DFT results

crystal	space group	system	method	remark	result
AuCuSb	P2_13, cubic	-	BEEF-vdW	-	D(E) averaged from about 0.4 eV below to about 0.4 eV above E_F 0.446 states/eV per atom
Ba2Nb5O9	P4/mmm, tetragonal	(001) biaxial strain, ε_∥ = +3%, ε_⊥ = 0	r²SCAN+SOC	-	D(E) averaged from about 0.4 eV below to about 0.4 eV above E_F 0.190 states/eV per atom; total energy per atom referenced to zero strain 34.49 meV per atom; direction-averaged in-plane stress σ_ip (positive for tension) 12.68 GPa
PdAgZnAl	P4_2/mmc, tetragonal	-	HSEsol	doubtful	D(E) averaged from about 0.4 eV below to about 0.4 eV above E_F 0.204 states/eV per atom
MgCdRh8Zn4Ge2	I4/mmm, tetragonal	-	hybrid DFT (HSE06)	-	D(E) averaged from about 0.4 eV below to about 0.4 eV above E_F 0.255 states/eV per atom
U2RhMg8	P4/mmm, tetragonal	-	TM	-	D(E) averaged from about 0.4 eV below to about 0.4 eV above E_F 1.124 states/eV per atom; DOS spin polarization near E_F 31.07 %; max. atomic spin moment m_s 2.675 μ_B
HfTa3SiC2	Cmcm, orthorhombic	-	hybrid DFT (HSE06)	-	D(E) averaged from about 0.4 eV below to about 0.4 eV above E_F 0.292 states/eV per atom
ZrMn2Al5	I4/mmm, tetragonal	-	DFT (PBEsol)	-	D(E) averaged from about 0.4 eV below to about 0.4 eV above E_F 0.426 states/eV per atom; max. atomic spin moment m_s 2.180 μ_B
TiNb15	Pm-3m, cubic	ε_biax = +2.4% in the (110) plane	DFT (PBEsol)	-	D(E) averaged from about 0.4 eV below to about 0.4 eV above E_F 1.386 states/eV per atom; total energy per atom referenced to zero strain 6.762 meV per atom; direction-averaged in-plane stress σ_ip (positive for tension) 2.588 GPa
CdMnOS	Pmmn, orthorhombic	↑↓↑↓ spin order	DFT (PBEsol)	-	D(E) averaged from about 0.4 eV below to about 0.4 eV above E_F 0.279 states/eV per atom; max. atomic spin moment m_s 3.925 μ_B
CuPbF6	P-3, trigonal	-	DFT (PBEsol)	doubtful	D(E) averaged from about 0.4 eV below to about 0.4 eV above E_F 0.212 states/eV per atom; DOS spin polarization near E_F -46.58 %; max. atomic spin moment m_s 0.662 μ_B
Mg3Y3RhCuZn	P-62c	+2.25% shear strain between [1-100] and [11-20]	DFT (r2SCAN)	-	D(E) averaged from about 0.4 eV below to about 0.4 eV above E_F 0.678 states/eV per atom; total energy per atom referenced to zero strain 0.798 meV per atom; shear stress σ_s 0.549 GPa
CoFe3N4	Pc	-	DFT (PBEsol)	-	D(E) averaged from about 0.4 eV below to about 0.4 eV above E_F 0.595 states/eV per atom
β-NbPt3	-	external pressure of 15 GPa	HSE03	-	D(E) averaged from about 0.4 eV below to about 0.4 eV above E_F 0.351 states/eV per atom
URe2	P63/mmc	+1% uniaxial strain along [0001]	DFT (PBEsol)	-	D(E) averaged from about 0.4 eV below to about 0.4 eV above E_F 1.736 states/eV per atom; total energy per atom referenced to zero strain 0.940 meV per atom; uniaxial stress (+ tensile, − compressive) 1.806 GPa
Li2MnZrSe4	P2/m	spins alternating (001) planes	DFT (PBEsol)	-	D(E) averaged from about 0.4 eV below to about 0.4 eV above E_F 0.268 states/eV per atom; max. atomic spin moment m_s 4.040 μ_B; energy difference ΔE with respect to the ferromagnetically initialised state 3.40 meV per Mn atom
TiCo2CuAlGa	Amm2, orthorhombic	-	DFT (PBEsol)	-	D(E) averaged from about 0.4 eV below to about 0.4 eV above E_F 0.593 states/eV per atom; energy measured from that of the Pmm2 ordering with an unlike-pair fraction of 50% 3.177 meV per atom
Zr3Co4Ge4	Immm, orthorhombic	-	SOGGA	-	D(E) averaged from about 0.4 eV below to about 0.4 eV above E_F 0.756 states/eV per atom
V6Ru7	R-3m	-	LAK	-	D(E) averaged from about 0.4 eV below to about 0.4 eV above E_F 1.026 states/eV per atom
BaFePtP2	F222, orthorhombic	-3% [110] uniaxial strain	DFT (PBEsol)	-	D(E) averaged from about 0.4 eV below to about 0.4 eV above E_F 0.674 states/eV per atom; max. atomic spin moment m_s 0.000 μ_B; total energy per atom referenced to zero strain 1.046 meV per atom; uniaxial stress (+ tensile, − compressive) -1.223 GPa
W3MoSe4Te4	Pm, monoclinic	ε_biax = -3% in the (001) plane	r²SCAN+D3(BJ)	-	D(E) averaged from about 0.4 eV below to about 0.4 eV above E_F 0.260 states/eV per atom; total energy per atom referenced to zero strain 28.28 meV per atom; direction-averaged in-plane stress σ_ip (positive for tension) -6.363 GPa
LaOsAl4	Pmma	+2.4% biaxial strain in the (010) plane, other dimensions held	DFT (PBEsol)	-	D(E) averaged from about 0.4 eV below to about 0.4 eV above E_F 0.428 states/eV per atom; direction-averaged in-plane stress σ_ip (positive for tension) 4.475 GPa
Mn3GeSn2	P6/mmm, hexagonal	ferromagnetic (0001) planes stacked antiferromagnetically	TPSS	-	D(E) averaged from about 0.4 eV below to about 0.4 eV above E_F 0.749 states/eV per atom; max. atomic spin moment m_s 2.334 μ_B; energy difference ΔE with respect to the ferromagnetically initialised state 17.29 meV per Mn atom
Zr8CuNiGa2	P422, tetragonal	-	hybrid DFT (HSE06)	-	D(E) averaged from about 0.4 eV below to about 0.4 eV above E_F 0.924 states/eV per atom
AlP2N3	P-3m1, trigonal	-	r²SCAN+D3(BJ)	-	D(E) averaged from about 0.4 eV below to about 0.4 eV above E_F 0.172 states/eV per atom